First-principles data

| Compound | Symmetry | Functional | m_e* [m0] |
|---|---|---|---|
| RbAgTe | P-6m2 | r2SCAN | 0.10 |